First-principles data

According to transition-state theory on rev-vdW-DF2//r²SCAN+rVV10 (no better than guessing on published processes), the initial uptake of HfCl4 with no inhibitor on bare Cu(111) surface relative to amorphous Al2O3 with 7.2 OH nm⁻² (precursor pressure at the surface 10 Pa) (remark: this method missed its lab check on sticking probabilities; first steps on ideal surfaces, not a film's selectivity; one patch of a glass that a learned potential made; the limits are for a further step that takes 1 s or no time; the slab has a lower form; this approach missed its lab check on selectivity; uptake on Al2O3 may be too high) has a lower limit of the common logarithm of the Cu(111)-to-Al2O3 uptake-rate ratio at 150 °C of -8.8, a lower limit of the common logarithm of the Cu(111)-to-Al2O3 uptake-rate ratio at 250 °C of -10.2, a lower limit of the common logarithm of the Cu(111)-to-Al2O3 uptake-rate ratio at 350 °C of -11.1, an upper bound on log10 of the uptake-rate ratio, Cu(111) to Al2O3, at 150 °C of 0.0, an upper bound on log10 of the uptake-rate ratio, Cu(111) to Al2O3, at 250 °C of 0.0 and an upper bound on log10 of the uptake-rate ratio, Cu(111) to Al2O3, at 350 °C of -0.1.